Simulation summary

According to PBE0-D3(BJ)/SMD//B3LYP-D4, NH$_3$-assisted hydrolysis of the Si-H bond in SiH$_2$(GeH$_3$)-H, a SiGe cluster model, in water (3 extra explicit H2O, [etchant] = 1 M, associative pathway) (remark: this method missed its lab check) has an activation free energy at 25 °C (largest rise from the reactants or any earlier minimum) of 85.0 kJ/mol and a common logarithm of the transition-state theory (TST) rate per bond per second in 1 molar etchant at 25 °C of -2.1.
According to rev-vdW-DF2, CH3O adsorbed on Ru(10-15) precovered with 2.2 tmm per nm² (1.35 nm² cell, tmm: trimethylenemethane) (remark: this method missed its lab check on clean surfaces; the layer rearranges into a lower form than its reference; the search may have missed a lower arrangement of the layer) has a ΔE$_f$ (vs. CH$_4$(g), H$_2$O(g), H$_2$(g)) of 0.15 eV and an adsorption energy relative to that on the clean surface (positive = destabilized) of 0.18 eV.
At the PBEsol on HSE06 geometries level, Zn on Ga's site next to Zn on Ga's site in wurtzite GaN (P63mc) (charge 0, spin 1, about Cs symmetry, nucleus: Ga with 4 N at 1.93 to 1.95 Å, 1.93 Å from the atom with the most spin) (remark: probably depends on the cell's size; the sign means little, as η is near 1) shows a C$_Q$(⁶⁹Ga) of 4.59 MHz.
At the harmonic transition-state theory on RPBE//rev-vdW-DF2 level, the surface reaction cyclo[CH(CH$_3$)CH$_2$N(CH$_3$)$_2$SiHO](ads) → SiHN(CH$_2$CH(CH$_3$)(O))(CH$_3$)$_2$(ads) on Ni(111) shows a log10 k$_{fwd}$ (s⁻¹) at 200 °C of -5.0, a log10 k$_{fwd}$ (s⁻¹) at 300 °C of -2.0, a log10 k$_{fwd}$ (s⁻¹) at 400 °C of 0.1 and a log10 of the reverse rate constant in s⁻¹ at 300 °C of 10.2.
At the r²SCAN+rVV10 level, the reaction O-H* + Ti(NMe2)4 → O-Ti(NMe2)3* + HNMe2 (first ligand exchange) on GaAs(110) passivated with OH on Ga and H on As, one on each top-layer atom (periodic surface cell, 1.35 nm²) shows a Bader charge of reacting H (TS) of 0.58 e, a Bader charge of reacting Ti (TS) of 2.09 e and a Bader charge of reacting N (TS) of -1.20 e.
According to r²SCAN+rVV10, one He atom in amorphous Si$_{40}$O$_{70}$ (SiOₓ, x = 1.75) (at one cell's bottleneck, in a ring of 7 Si and 6 O atoms, centred 2.45 Å from the nearest atom of the undisturbed glass, closest contact He to O 2.52 Å) (remark: not checked against measurements; the glass is a bond-switching model) has an activation energy of permeability (peak of the lowest-barrier path across the glass, gas-phase reference) of 0.06 eV, a bottleneck energy of the easiest diffusion path through the glass, relative to the most stable site of 0.10 eV and a zero-point energy (ZPE) correction to the energy barrier for permeation of 0.03 eV.
At the r²SCAN ΔSCF level, a Ta–vacancy defect pair ($\mathrm{Ta_{Mo}}$–$\mathrm{v_{S}}$) in molybdenite (moly disulfide) (P6$_3$/mmc, hexagonal) (2H polytype, at the measured lattice, charge -1, atom: S with 2 Mo at 2.38 Å and 1 Ta at 2.41 Å, 2.4 Å from the defect) (remark: such values missed their lab check, which had only other elements) shows a S 2p core-level shift relative to the perfect crystal of -0.68 eV, an initial-state term of ΔE$_B$(S 2p) (defective minus perfect crystal) of -0.79 eV and a screening contribution to the S 2p binding-energy shift with respect to the pristine crystal of 0.11 eV.
At the r2SCAN level, an In atom (bonded to 6 O; 2.62 Å from the defect) at two interstitial H from a split H2 (charge 0; as one H on metal and a hydroxyl; the metals nearest to either H are Zn at 1.6 Å, Zn at 2.4 Å, Zn at 2.4 Å, Zn at 2.5 Å and In at 2.6 Å) in amorphous In-Zn oxide (In:Zn = 1:2) (remark: not checked against measurements; a learned potential made the glass; with the core hole its sign may differ) shows an In 1s binding energy shift without final-state effects, relative to the In average in the defect-free film of -0.13 eV and an In 1s binding energy shift without final-state effects, relative to the same atom in the absence of the defect of 0.17 eV.
At the HSE06 on r²SCAN geometries level, an O atom (bonded to 1 In, 2 Ga and 1 Zn; 3.50 Å from the defect) at interstitial H (charge +1; as a hydroxyl; nearest metals Ga at 2.5 Å, In at 2.7 Å, In at 2.9 Å, Zn at 3.1 Å and Ga at 3.1 Å) in amorphous indium gallium zinc oxide with an atomic ratio of In:Ga:Zn = 2:3:1 (remark: such values missed their lab check; a learned potential made the glass) shows a nuclear quadrupole coupling constant C_Q of ¹⁷O of -3.24 MHz.
According to PBEsol, a 3-atom Cu cluster on clean TiSi$_2$(001) in the C54 structure (putative global minimum, including any reaction with the surface) (remark: the same calculation in r2SCAN+rVV10 missed its lab check; may include a change of the surface itself; it reacts with the surface, and a lower structure may well be missing; the thin slab distorts; the surface is metastable, as it has a lower form) has a cluster binding energy per atom vs. separated adatoms on the surface (positive = bound) of 0.17 eV, a formation energy per atom with respect to bulk metal of -0.37 eV and an energy released per atom on forming the adsorbed cluster from free gas-phase atoms (positive if exothermic) of 4.45 eV.
According to r²SCAN+rVV10, the reaction N2H4 → NH2* + NH2* (dissociative adsorption) on Pd(111) clean surface (periodic surface cell, 1.05 nm²) (remark: r2SCAN+rVV10's magnetism here may be an artefact) has a d(N–N) at the TS (bond cleaved) of 2.10 Å and a lower bound on the imaginary frequency of the transition state of 372 cm⁻¹.
According to r²SCAN+rVV10, the etch step (*C)3CF + F(g) → (*C)2CF2 + *C• (F• breaking the C-C back bond) on fluorine-terminated diamond(111), one F atom per top C (0.88 nm^2 surface supercell) (remark: not checked against measurements; its electronic state is in doubt) has a ΔE$_{rxn}$ (separated reactants → product) of 4.40 eV.
At the r2SCAN level, interfacial diffusion of Y along the Ti-terminated Rh(111)–TiN(111) coincidence boundary (16:13 surface unit cells, twist angle 13.9°, in-plane strain in TiN of -0.4% and -0.4%) (remark: this method missed its lab check; an idealized interface) shows a solute segregation energy from the preferred site in bulk rhodium (negative for binding) of -0.25 eV.
According to r2SCAN, an In atom (neighbours O at 2.02, 2.08, 2.23 and 2.24 Å; H at 1.79 Å; nearest metal Ga at 2.89 Å; 1.79 Å from the defect) at an O vacancy holding two H (charge +2; as one H on metal and a hydroxyl; the missing O was bonded to 3 In and 1 Ga; nearest metals In at 2.0 Å, In at 2.2 Å, Ga at 2.4 Å, In at 2.8 Å and In at 3.8 Å) in a-InGaO (In:Ga = 1:1) (remark: not checked against measurements; a learned potential made the glass; without the cell's charged background, about 0.2 eV higher per unit of positive charge; with the core hole its sign may differ) has an In 1s binding energy shift without final-state effects, relative to the In average in the defect-free film of 0.47 eV and an In 1s binding energy shift without final-state effects, relative to the same atom in the absence of the defect of 0.23 eV.
According to harmonic transition-state theory on r²SCAN+rVV10//rev-vdW-DF2, the reaction Ir(MeCp)(cod)* → Ir(cyclo[C(CH2)CHCHCHCH])(cod)* + H* on Ir(211) precovered with 1.1 (MeCp) per nm² (1.82 nm² cell, cod: 1,5-cyclooctadiene) (remark: the same calculation in rev-vdW-DF2 missed its lab check on clean surfaces' barriers; an adsorbate's ring lies on the surface, and has nearly left its metal; may be too fast, as any rise to the separated fragments isn't counted) has a log10 k$_{fwd}$ (s⁻¹) at 200 °C of 11.5, a log10 k$_{fwd}$ (s⁻¹) at 300 °C of 11.7 and a log10 k$_{fwd}$ (s⁻¹) at 400 °C of 11.8.
According to PBE0-D3(BJ)/SMD//B3LYP-D4, the aqueous reaction HOCl + H15FOSi10 (SMILES O[Si]1(F)[SiH]2[SiH2][SiH]3[SiH2][SiH]([SiH2]2)[SiH2][SiH]1[SiH2]3) → HCl + H15FO2Si10 (SMILES O[Si]1(F)O[SiH]2[SiH2][SiH]3[SiH2][SiH]([SiH2]2)[SiH2][SiH]1[SiH2]3) (1 mol dm⁻³ in pure water, undissociated forms, no explicit solvent) (remark: checked against only a few measurements) has a free-energy change ΔG from reactants to products at 25 °C of -408.3 kJ/mol.